{"compound": "Ge₅La₈S", "space_group": "No. 82", "method": "DFT-r2SCAN", "Ge 4p orbital occupancy per atom": 3.0, "occupied Ge 4p band centre relative to EF [eV]": -1.65, "S 3p orbital occupancy per atom": 4.6, "occupied S 3p band centre relative to EF [eV]": -4.45}
{"compound": "NaLi2SbCl6", "space_group": "R3", "method": "DFT-r2SCAN", "Sb 5s orbital occupancy per atom": 1.9, "DOS-weighted average of E − E_VBM over occupied Sb 5s states [eV]": -6.91, "Sb 5p orbital occupancy per atom": 1.9, "Cl 3p orbital occupancy per atom": 5.6, "DOS-weighted average of E − E_VBM over occupied Cl 3p states [eV]": -2.09}
{"compound": "O₈S₂SnZn", "space_group": "No. 148", "method": "DFT-r2SCAN", "S 3p orbital occupancy per atom": 1.2, "DOS-weighted average of E − E_VBM over occupied S 3p states [eV]": -6.26, "O 2p orbital occupancy per atom": 4.9, "DOS-weighted average of E − E_VBM over occupied O 2p states [eV]": -3.02}
{"compound": "manganese orthovanadate", "space_group": "No. 82", "method": "r²SCAN+U", "Mn 3d orbital occupancy per atom": 5.1, "DOS-weighted average of E − E_VBM over occupied Mn 3d states [eV]": -2.70, "V 3d orbital occupancy per atom": 2.9, "DOS-weighted average of E − E_VBM over occupied V 3d states [eV]": -4.70, "O 2p orbital occupancy per atom": 5.0, "DOS-weighted average of E − E_VBM over occupied O 2p states [eV]": -3.95}